| crystal | space group | case | theory | remark | result | measured |
|---|---|---|---|---|---|---|
| NaAuO2 | C2/m | - | DFT (r2SCAN) | - | net magnetic moment μ 0.00 μB/atom | - |
| tetragonal InPS₄ | No. 82 | - | r²SCAN+rVV10 | - | mass density 3.16 g/cm3; E_hull (compound itself excluded from the hull) 1 meV atom⁻¹; cohesive energy (E_coh) 3.57 eV/atom | density 3.177 g/cm³ (tetragonal, calculated from X-ray cell) |
| cubic Bi₄Ni₃Gd₃ | No. 220 | - | DFT (PBE) | - | max. atomic moment 6.97 μ_B; magnetic polarization J 0.35 T; unsigned degree of spin polarisation at E_F 7 %; magnetic energy difference ΔE = E_other − E_FM (lowest-energy other order) -6 meV per magnetic atom | - |
| monoclinic VCaNaF₅ | No. 12 | transition: Néel | r²SCAN+U fit to orders | - | MFA antiferromagnetic transition temperature T_N by energy-mapping analysis 260 K; paramagnetic Curie temperature θ_p by total-energy mapping of magnetic orders -265 K; magnon bandwidth from energy mapping 44 meV; magnon velocity v_m by energy-mapping analysis 19.8 km s⁻¹ | - |
| orthorhombic BiBa₂F | No. 63 | - | DFT (r2SCAN) | - | volume 35.4 Å^3/atom | - |
| YCoSi2 | Cmcm | - | r²SCAN+rVV10 | - | E_form -0.77 eV/atom | - |
| tetragonal Mn₆K₅Sb₄As₂ | No. 139 | - | DFT (PBE) | - | max. atomic moment 3.77 μ_B; magnetic polarization J 0.00 T; unsigned degree of spin polarisation at E_F 0.0 %; magnetic energy difference ΔE = E_other − E_FM (lowest-energy other order) -331 meV per magnetic atom | - |
| orthorhombic TiOBr | No. 59 | - | DFT (r2SCAN) | - | net magnetic moment μ 0.00 μB/atom | - |
| monoclinic VCu₃O₅Cl | No. 8 | - | DFT (r2SCAN) | - | net magnetic moment μ 0.03 μB/atom | - |
| monoclinic CsGeSbS₄ | No. 4 | - | DFT (PBE) | - | theoretical minimum direct band gap 2.16 eV | - |
| perovskite CoPrO₃ | No. 62 | - | DFT (PBE) | 4f levels left out | theoretical minimum direct band gap 0.23 eV | - |
| orthorhombic LiSiON | No. 29 | - | DFT (PBE) | - | net magnetic moment μ 0.00 μB/atom | - |
| triclinic AgSe₂Cl₆ | No. 2 | - | r²SCAN+rVV10 | - | net magnetic moment μ 0.00 μB/atom | - |
| Al₂MnO₄ spinel | No. 227 | double counting: following, kelvin: 600 | PBEsol+DMFT at 600 K, paramagnetic | - | largest long-time local moment (z component, paramagnetic DMFT) 4.8 μ_B; largest equal-time local moment ⟨m_z²⟩^(1/2) from dynamical mean-field theory (DMFT) 4.84 μ_B | - |
| LiSCN | Pnma | - | DFT (PBE) | - | net magnetic moment μ 0.00 μB/atom | - |
| Al2Te3 | Cc | - | r²SCAN+rVV10 | - | mass density 4.55 g/cm3; E_hull (compound itself excluded from the hull) 6 meV atom⁻¹; cohesive energy (E_coh) 3.52 eV/atom | Al2Te3 (hexagonal): density 4.5 g/cm³ (298 K); Al2Te3 (phase not stated): cohesive energy 3.36 eV per atom (heats of formation) |
| orthorhombic CoMnCr₄C₂ | No. 26 | - | DFT (PBE) | - | volume 9.5 Å^3/atom | - |
| tetragonal Bi₃Ba₂F₁₃ | No. 107 | - | DFT (r2SCAN) | - | E_form -3.10 eV/atom | - |
| trigonal Ca₂SrP₂ | No. 164 | - | LAK | - | mass density 2.64 g/cm3; E_hull (compound itself excluded from the hull) -51 meV atom⁻¹ | - |
| Th2CO2 | P-3m1 | - | DFT (r2SCAN) | - | volume 16.7 Å^3/atom | - |
| marcasite FeS2 | Pnnm | - | DFT (r2SCAN) | - | mass density 4.93 g/cm3; E_hull (compound itself excluded from the hull) -94 meV atom⁻¹; cohesive energy (E_coh) 4.04 eV/atom | density 4.887 g/cm³ (marcasite), cohesive energy 3.92 eV per atom (marcasite) |
| tetragonal NiSc₂Ge₂ | No. 127 | - | a learned potential, on a structure that the potential relaxed and DFT didn't | - | volume of the MLFF-optimized structure without DFT optimization 16.71 Å^3/atom; formation energy from a machine-learning potential on its own relaxed structure without DFT relaxation -0.771 eV/atom; MLP-predicted formation energy with respect to competing phases for a structure relaxed by the MLP only, without DFT 83 meV atom⁻¹ | - |
| tetragonal Hf₂Ge₂TeSe | No. 129 | - | DFT (r2SCAN) | - | net magnetic moment μ 0.00 μB/atom | - |
| MgSnF4 | P3m1 | - | DFT (PBE) | - | net magnetic moment μ 0.00 μB/atom | - |